{"formula": "diamond(111) with complete H termination of the top C atoms, one H each", "case": "ordered monolayer of the alkyne C14H26 (C-H* + R-C≡CH → C-CH=CHR*, R = dodecyl)", "xc": "BEEF-vdW on rev-vdW-DF2 geometries", "remark": "this kind of calculation missed its lab check", "coverage Γ of lowest E per molecule (tested at 3.65, 4.56 and 5.21) [molecules/nm²]": 3.65}
{"formula": "bare monoclinic ZrO₂(001) substrate", "case": "ordered monolayer of the thiol C18H38S (R-SH → RS* + H*, R = octadecyl, H* on a surface anion)", "xc": "rev-vdW-DF2", "remark": "this kind of calculation missed its lab check; at one density or more, includes a rearrangement of the surface", "coverage Γ with the lowest energy per adsorbed molecule (2.48 or 3.73) [molecules/nm²]": 3.73}
{"formula": "unpassivated (10-10) face of wurtzite ZnO", "case": "ordered monolayer of the thiol C12H23F3S (R-SH → RS* + H*, R = 12,12,12-trifluorododecyl, H* on a surface anion)", "xc": "optB88-vdW on rev-vdW-DF2 geometries", "remark": "this kind of calculation missed its lab check", "coverage Γ of lowest E per molecule (tested at 2.39, 2.98 and 3.98) [molecules/nm²]": 2.98}
{"formula": "bare (110)-oriented molybdenum surface", "case": "ordered monolayer of the sulfonic acid C6H6O3S (R-SO3H → RSO3* + ½ H2, R = phenyl)", "xc": "rev-vdW-DF2", "remark": "this kind of calculation missed its lab check", "coverage Γ of lowest E per molecule (tested at 3.58, 4.09 and 4.77) [molecules/nm²]": 4.77}
{"formula": "bare (111)-oriented silver surface", "case": "ordered monolayer of the thiol C12H23F3S (R-SH → RS* + ½ H2, R = 12,12,12-trifluorododecyl)", "xc": "BEEF-vdW on rev-vdW-DF2 geometries", "remark": "this kind of calculation missed its lab check; without the metal adatoms that real thiolates bind", "coverage Γ of lowest E per molecule (tested at 3.47, 3.97 and 4.63) [molecules/nm²]": 3.47}
{"formula": "clean alpha-Al₂O₃ (1-102)", "case": "ordered monolayer of the amine C4H11N (R-NH2 → RNH2*, R = butyl)", "xc": "optB88-vdW on rev-vdW-DF2 geometries", "remark": "this kind of calculation missed its lab check", "coverage Γ with the lowest energy per adsorbed molecule (2.74 or 4.11) [molecules/nm²]": 2.74}
{"formula": "bare (111)-oriented aluminum surface", "case": "ordered monolayer of the amine C6H7N (R-NH2 → RNH2*, R = phenyl)", "xc": "r²SCAN+rVV10 on rev-vdW-DF2 geometries", "remark": "this kind of calculation missed its lab check; at one density or more, not every molecule is bonded to the surface", "coverage Γ of lowest E per molecule (tested at 3.63, 4.15 and 4.84) [molecules/nm²]": 4.15}
{"formula": "uncoated RuAl(110) substrate", "case": "ordered monolayer of the phosphonic acid C12H24F3O3P (R-PO(OH)2 → RPO3H* + ½ H2, R = 12,12,12-trifluorododecyl)", "xc": "optB88-vdW on rev-vdW-DF2 geometries", "remark": "this kind of calculation missed its lab check; r2SCAN+rVV10's magnetism here may be an artefact", "coverage Γ with the lowest energy per adsorbed molecule (3.19 or 3.99) [molecules/nm²]": 3.19}
{"formula": "bare (0001)-oriented cobalt surface", "case": "ordered monolayer of the carboxylic acid C11H5F17O2 (R-COOH → RCOO* + ½ H2, R = 1H,1H,2H,2H-perfluorodecyl)", "xc": "BEEF-vdW on rev-vdW-DF2 geometries", "remark": "this kind of calculation missed its lab check", "coverage Γ of lowest E per molecule (tested at 2.72, 3.17 and 3.81) [molecules/nm²]": 3.17}
{"formula": "unpassivated (010) face of β-Ga₂O₃", "case": "ordered monolayer of the thiol C10H5F17S (R-SH → RS* + H*, R = 1H,1H,2H,2H-perfluorodecyl, H* on a surface anion)", "xc": "r²SCAN+rVV10 on rev-vdW-DF2 geometries", "remark": "this kind of calculation missed its lab check", "coverage Γ with the lowest energy per adsorbed molecule (1.46 or 2.91) [molecules/nm²]": 1.46}
{"formula": "bare rutile TiO2(110)", "case": "ordered monolayer of the phosphonic acid C10H6F17O3P (R-PO(OH)2 → RPO3H* + H*, R = 1H,1H,2H,2H-perfluorodecyl, H* on a surface anion)", "xc": "BEEF-vdW on rev-vdW-DF2 geometries", "remark": "this kind of calculation missed its lab check; sensitive to the slab's thickness", "coverage Γ of lowest E per molecule (tested at 2.09, 2.61 and 3.49) [molecules/nm²]": 2.09}
{"formula": "uncoated NiAl(110) substrate", "case": "ordered monolayer of the thiol C8H18S (R-SH → RS* + ½ H2, R = octyl)", "xc": "r²SCAN+rVV10 on rev-vdW-DF2 geometries", "remark": "this kind of calculation missed its lab check", "coverage Γ with the lowest energy per adsorbed molecule (3.46 or 4.33) [molecules/nm²]": 3.46}
{"formula": "bare (111)-oriented platinum surface", "case": "ordered monolayer of the alkyne C14H26 (R-C≡CH → RCC* + ½ H2, R = dodecyl)", "xc": "r²SCAN+rVV10 on rev-vdW-DF2 geometries", "remark": "this kind of calculation missed its lab check", "coverage Γ of lowest E per molecule (tested at 3.75, 4.28 and 5) [molecules/nm²]": 3.75}
{"formula": "uncoated TiN(100) substrate", "case": "ordered monolayer of the amine C4H11N (R-NH2 → RNH2*, R = butyl)", "xc": "optB88-vdW on rev-vdW-DF2 geometries", "remark": "this kind of calculation missed its lab check", "coverage Γ of lowest E per molecule (tested at 3.2, 3.74 and 4.48) [molecules/nm²]": 3.20}
{"formula": "bare Ta(110)", "case": "ordered monolayer of the carboxylic acid C19H38O2 (R-COOH → RCOO* + ½ H2, R = octadecyl)", "xc": "optB88-vdW on rev-vdW-DF2 geometries", "remark": "this kind of calculation missed its lab check; at one density or more, a carboxylate has bent over, and binds through its carbon too", "coverage Γ of lowest E per molecule (tested at 3.72, 4.35 and 5.21) [molecules/nm²]": 3.72}
{"formula": "bare (0001)-oriented ruthenium surface", "case": "ordered monolayer of the phosphonic acid C18H39O3P (R-PO(OH)2 → RPO3H* + ½ H2, R = octadecyl)", "xc": "r²SCAN+rVV10 on rev-vdW-DF2 geometries", "remark": "this kind of calculation missed its lab check", "coverage Γ of lowest E per molecule (tested at 3.17, 3.97 and 4.54) [molecules/nm²]": 4.54}